Calculated properties

Compound  Space group  Case  Method  Result
Bi  R-3m, No. 166  start: HSE06  G0W0 from HSE06 with spin-orbit coupling  margin of the class by G0W0 0.16 eV; inversion energy by G0W0 (negative if inverted) -1.34 eV; lasting inversion energy by G0W0 -0.16 eV
As4 Cd1 Ge1 In2  I-4, No. 82  start: HSE06  G0W0 from HSE06 with spin-orbit coupling  margin of the class by G0W0 0.25 eV; inversion energy by G0W0 (negative if inverted) 0.25 eV
As6 Be4 Ge5 Po1  F-43m, No. 216  start: HSE06  G0W0 from HSE06 with spin-orbit coupling  margin of the class by G0W0 0.77 eV; inversion energy by G0W0 (negative if inverted) 0.77 eV; lasting inversion energy by G0W0 0.77 eV
Sr2AgHgSnBi  P3m1  start: HSE06  G0W0 from HSE06 with spin-orbit coupling  margin of the class by G0W0 0.12 eV
SnSbTe  R-3m  start: HSE06  G0W0 from HSE06 with spin-orbit coupling  margin of the class by G0W0 0.38 eV; inversion energy by G0W0 (negative if inverted) -0.68 eV; lasting inversion energy by G0W0 -0.38 eV
Pb1 Sn3 Te4  Pm-3m, No. 221  start: HSE06  G0W0 from HSE06 with spin-orbit coupling  margin of the class by G0W0 0.27 eV
As1 Au1 Ca1  P6_3/mmc, No. 194  start: HSE06  G0W0 from HSE06 with spin-orbit coupling  margin of the class by G0W0 0.89 eV
Hg1 Te1  P4_2/mnm, No. 136  start: HSE06  G0W0 from HSE06 with spin-orbit coupling  margin of the class by G0W0 0.03 eV; inversion energy by G0W0 (negative if inverted) -0.21 eV; lasting inversion energy by G0W0 -0.03 eV
Bi1 Cd2 Ge1 Na1 Sr1  P-3m1, No. 164  -  G0W0 from HSE06 with spin-orbit coupling  margin of the class by G0W0 0.06 eV
Sn2 Sr1  P-3m1, No. 164  start: HSE06  G0W0 from HSE06 with spin-orbit coupling  margin of the class by G0W0 0.72 eV; inversion energy by G0W0 (negative if inverted) -1.03 eV; lasting inversion energy by G0W0 -0.72 eV
Hg1 In3 Li1 Sb4  P-43m, No. 215  start: HSE06  G0W0 from HSE06 with spin-orbit coupling  margin of the class by G0W0 0.23 eV; inversion energy by G0W0 (negative if inverted) -0.23 eV; lasting inversion energy by G0W0 -0.23 eV
Bi2Ge2Te2Se3  P-3m1  start: HSE06  G0W0 from HSE06 with spin-orbit coupling  margin of the class by G0W0 0.10 eV; inversion energy by G0W0 (negative if inverted) 0.10 eV
NaSrAuHgAs2  Pmma  start: HSE06  G0W0 from HSE06 with spin-orbit coupling  margin of the class by G0W0 0.50 eV; inversion energy by G0W0 (negative if inverted) -0.50 eV; lasting inversion energy by G0W0 -0.50 eV
Ba1 In2 Sb2  R-3m, No. 166  start: HSE06  G0W0 from HSE06 with spin-orbit coupling  margin of the class by G0W0 0.26 eV; inversion energy by G0W0 (negative if inverted) -0.26 eV; lasting inversion energy by G0W0 -0.26 eV
As2 Cd2 Sn1  P-3m1, No. 164  start: HSE06  G0W0 from HSE06 with spin-orbit coupling  margin of the class by G0W0 0.31 eV; inversion energy by G0W0 (negative if inverted) 0.31 eV; lasting inversion energy by G0W0 0.31 eV
Ge1 Po2 Sb2 Te2  R-3m, No. 166  start: HSE06  G0W0 from HSE06 with spin-orbit coupling  margin of the class by G0W0 0.21 eV; inversion energy by G0W0 (negative if inverted) -0.21 eV; lasting inversion energy by G0W0 -0.21 eV
Ge3 Pb1 Se4  Pm-3m, No. 221  start: HSE06  G0W0 from HSE06 with spin-orbit coupling  margin of the class by G0W0 0.05 eV; inversion energy by G0W0 (negative if inverted) -0.66 eV; lasting inversion energy by G0W0 -0.05 eV
As1 Bi2  C2/m, No. 12  start: HSE06  G0W0 from HSE06 with spin-orbit coupling  margin of the class by G0W0 0.06 eV; inversion energy by G0W0 (negative if inverted) -2.38 eV; lasting inversion energy by G0W0 -0.06 eV
As2 Hg2 Sr1  P-3m1, No. 164  start: HSE06  G0W0 from HSE06 with spin-orbit coupling  margin of the class by G0W0 0.18 eV
As2 Mg1 Sn2  R-3m, No. 166  start: HSE06  G0W0 from HSE06 with spin-orbit coupling  margin of the class by G0W0 0.18 eV; inversion energy by G0W0 (negative if inverted) -0.18 eV; lasting inversion energy by G0W0 -0.18 eV
As1 Sb1  R-3m, No. 166  start: HSE06  G0W0 from HSE06 with spin-orbit coupling  margin of the class by G0W0 0.38 eV; inversion energy by G0W0 (negative if inverted) -1.96 eV; lasting inversion energy by G0W0 -0.38 eV
Ag1 Sb1 Se1  P2_1/c, No. 14  start: HSE06  G0W0 from HSE06 with spin-orbit coupling  margin of the class by G0W0 0.16 eV; inversion energy by G0W0 (negative if inverted) -0.30 eV
Bi4 Po1 Se1 Te4  P2/m, No. 10  start: HSE06  G0W0 from HSE06 with spin-orbit coupling  margin of the class by G0W0 0.31 eV; inversion energy by G0W0 (negative if inverted) -0.53 eV; lasting inversion energy by G0W0 -0.31 eV
Bi2 Ge1 Se1  I4/mmm, No. 139  start: HSE06  G0W0 from HSE06 with spin-orbit coupling  margin of the class by G0W0 4.81 eV
As1 Ru1 Ta1  Pnma, No. 62  start: HSE06  G0W0 from HSE06 with spin-orbit coupling  margin of the class by G0W0 0.63 eV; inversion energy by G0W0 (negative if inverted) -0.63 eV; lasting inversion energy by G0W0 0.00 eV
As6 Ga8 Ge1 Te1  F-43m, No. 216  start: HSE06  G0W0 from HSE06 with spin-orbit coupling  margin of the class by G0W0 0.95 eV; inversion energy by G0W0 (negative if inverted) 0.95 eV; lasting inversion energy by G0W0 0.95 eV
Bi1 Cd1 Li1  Pnma, No. 62  start: HSE06  G0W0 from HSE06 with spin-orbit coupling  margin of the class by G0W0 0.45 eV; inversion energy by G0W0 (negative if inverted) -0.45 eV; lasting inversion energy by G0W0 -0.45 eV
Hg4 Po1 S3  P-43m, No. 215  start: HSE06  G0W0 from HSE06 with spin-orbit coupling  margin of the class by G0W0 0.71 eV; inversion energy by G0W0 (negative if inverted) -0.71 eV; lasting inversion energy by G0W0 -0.71 eV
Ba1 Pb2 Sn4 Sr2  C2/m, No. 12  start: HSE06  G0W0 from HSE06 with spin-orbit coupling  margin of the class by G0W0 0.99 eV; inversion energy by G0W0 (negative if inverted) -1.12 eV; lasting inversion energy by G0W0 -0.99 eV
As3 Ge1 Sc3 Zr1  Pm-3m, No. 221  start: HSE06  G0W0 from HSE06 with spin-orbit coupling  margin of the class by G0W0 0.14 eV
As2 Ca1 Hg2  P-3m1, No. 164  start: HSE06  G0W0 from HSE06 with spin-orbit coupling  margin of the class by G0W0 0.17 eV; inversion energy by G0W0 (negative if inverted) -0.17 eV; lasting inversion energy by G0W0 0.00 eV
Ba1 Mg1 Pb1  P4/nmm, No. 129  start: HSE06  G0W0 from HSE06 with spin-orbit coupling  margin of the class by G0W0 0.04 eV; inversion energy by G0W0 (negative if inverted) -0.04 eV; lasting inversion energy by G0W0 -0.04 eV